Simulation summary

Calculations on Zr2BC2 (Fmmm, no. 69) with r²SCAN yield a length of lattice vector a of 4.729 Å, a length of lattice vector b of 4.731 Å, a unit-cell parameter c of 10.78 Å, a D_calc of 5.985 g/cm³, an average nearest-neighbor distance ⟨dNN⟩ of 1.816 Å and an average distance from Zr to its 5 nearest neighbors of 2.343 Å. Calculations on Sb substituting for Te (site 1 of 2) in Mg2Cd2SeTe3 (C2) (8.33% Sb) with r²SCAN yield a length of lattice vector a of 14.47 Å, a length of lattice vector b of 6.331 Å, a unit-cell parameter c of 6.336 Å, an average nearest-neighbor distance at the 4-coordinate dopant site of 2.806 Å and a relative change in volume per atom of -0.004 %. Calculations on the Bi_S defect in WMoSe3S (P3m1, no. 156) (25% Bi) with PBE+D3(BJ) yield a length of lattice vector a of 3.263 Å, a unit-cell parameter c of 12.88 Å, an average nearest-neighbor distance at the 3-coordinate dopant site of 2.841 Å and a relative change in volume per atom of 3.453 %. Calculations on the Al_Si defect in 3C-carborundum (F-43m, no. 216) (1 in 27) with LDA yield a length of lattice vector a of 4.349 Å, an average nearest-neighbor distance at the 4-coordinate dopant site of 1.966 Å and a relative change in volume per atom of 0.598 %. Calculations on Al substituting for Pb (4-fold site) in PbHfO3 (Pbam) (1 in 8) with GGA-PBEsol yield a length of lattice vector a of 5.849 Å, a length of lattice vector b of 11.46 Å, a unit-cell parameter c of 8.124 Å, an average nearest-neighbor distance at the 4-coordinate dopant site of 1.832 Å and a relative change in volume per atom of -2.198 %. Calculations on FeSi-type ruthenium monosilicide with GGA-PBE yield a length of lattice vector a of 4.735 Å, a D_calc of 8.082 g/cm³, an average nearest-neighbor distance ⟨dNN⟩ of 2.393 Å and a shortest nearest-neighbor distance of 2.393 Å. When RuSi (P213) is measured, a = 4.703 Å (FeSi type) and the density is 8.25 g/cm³ (FeSi type). Calculations on Cd3Zn2S3Se2 (P1) with GGA-PBEsol yield a length of lattice vector a of 4.046 Å, a length of lattice vector b of 6.977 Å, a unit-cell parameter c of 9.170 Å, a D_calc of 5.073 g/cm³, an average nearest-neighbor distance ⟨dNN⟩ of 2.429 Å and an average distance from Se to its 4 nearest neighbors of 2.574 Å. Calculations on Ru5Si3 (Pbam) with r²SCAN yield a length of lattice vector a of 5.240 Å, a length of lattice vector b of 9.793 Å and a unit-cell parameter c of 4.022 Å. Calculations on Mg2GeSiO6 (R3, no. 146) with LDA yield a length of lattice vector a of 4.821 Å and a unit-cell parameter c of 13.49 Å. Calculations on SrHfO3 (strontium hafnium oxide) (Pnma, no. 62) with r²SCAN yield a length of lattice vector a of 5.798 Å, a length of lattice vector b of 8.165 Å and a unit-cell parameter c of 5.769 Å. In the lab, SrHfO3 (Pnma) shows a = 4.069 Å (perovskite, on the paper's own axes). With GGA-PBEsol, we obtain for galena (lead sulphide) (Fm-3m, no. 225) a length of lattice vector a of 5.908 Å, a D_calc of 7.707 g/cm³, an average nearest-neighbor distance ⟨dNN⟩ of 2.954 Å and an average distance from Pb to its 6 nearest neighbors of 2.954 Å. Experiment gives it a = 5.92 Å (NaCl type, 298 K) and a density of 7.6 g/cm³ (galena). Calculations on the Ta_Zr defect (site 1 of 3) in HfZr3S8 (Pm, no. 6) (1 in 6) with GGA-PBEsol yield a length of lattice vector a of 6.475 Å, a length of lattice vector b of 3.687 Å, a unit-cell parameter c of 9.668 Å, an average nearest-neighbor distance at the 7-coordinate dopant site of 2.526 Å and a relative change in volume per atom of -1.811 %. With GGA-PBEsol, we obtain for the Al_Si defect in TiSiO4 (titanium orthosilicate) (C2, no. 5) (1 in 6) a length of lattice vector a of 5.621 Å, a length of lattice vector b of 9.735 Å, a unit-cell parameter c of 9.149 Å, an average nearest-neighbor distance at the 4-coordinate dopant site of 1.743 Å and a relative change in volume per atom of 1.763 %. With GGA-PBE, we obtain for TiTa (Cmmm, no. 65) a length of lattice vector a of 3.276 Å, a length of lattice vector b of 4.642 Å, a unit-cell parameter c of 4.646 Å, a D_calc of 10.75 g/cm³, an average nearest-neighbor distance ⟨dNN⟩ of 2.841 Å and a shortest nearest-neighbor distance of 2.841 Å. With GGA-PBEsol, we obtain for Sn substituting for Sb in rock-salt YSb (Fm-3m) (12.5% Sn) a length of lattice vector a of 6.119 Å, an average nearest-neighbor distance at the 6-coordinate dopant site of 3.062 Å and a relative change in volume per atom of 0.054 %. Calculations on the Zn_Ga defect (site 2 of 4) in GaAlN2 (P3m1, no. 156) (8.33% Zn) with GGA-PBE yield a length of lattice vector a of 3.170 Å, a unit-cell parameter c of 20.61 Å, an average nearest-neighbor distance at the 4-coordinate dopant site of 2.022 Å and a relative change in volume per atom of 0.133 %.